DFT results

## C4H14Cl2N2S2Te (P-1)
r2SCAN+rVV10 results
H–N nearest-neighbor distance: 1.03 angstrom
C–H nearest-neighbor distance: 1.09 angstrom
C–S nearest-neighbor distance: 1.83 angstrom
H–Cl nearest-neighbor distance: 2.07 angstrom
Te–S nearest-neighbor distance: 2.40 angstrom

## K2MgNp2Se6 (C2/m)
r2SCAN+rVV10 results
Mg–Se nearest-neighbor distance: 2.79 angstrom
Np–Se nearest-neighbor distance: 2.83 angstrom
K–Se nearest-neighbor distance: 3.28 angstrom

## ordered W0.5Mo0.5Cr7 (P4/mmm)
DFT-r2SCAN results
smallest chromium–chromium separation d_min: 2.58 angstrom
Mo–Cr nearest-neighbor distance: 2.58 angstrom
W–Cr nearest-neighbor distance: 2.59 angstrom

## KCaMoCl6 (P-31c)
r2SCAN+U+rVV10 results
Mo–Cl nearest-neighbor distance: 2.48 angstrom
Ca–Cl nearest-neighbor distance: 2.73 angstrom
K–Cl nearest-neighbor distance: 3.07 angstrom

## Sr5MnS6 (C2/m)
r2SCAN+rVV10 results
Mn–S nearest-neighbor distance: 2.77 angstrom
Sr–S nearest-neighbor distance: 2.94 angstrom

## Tl2ErF5 (Immm)
DFT-r2SCAN results
Er–F nearest-neighbor distance: 2.14 angstrom
Tl–F nearest-neighbor distance: 2.69 angstrom

## CeFe3(BO3)4 (R32)
r2SCAN+U results
B–O nearest-neighbor distance: 1.37 angstrom
Fe–O nearest-neighbor distance: 1.96 angstrom
Ce–O nearest-neighbor distance: 2.43 angstrom

## Li2SnBr6 (R-3)
r2SCAN+rVV10 results
Sn–Br nearest-neighbor distance: 2.63 angstrom
Li–Br nearest-neighbor distance: 2.71 angstrom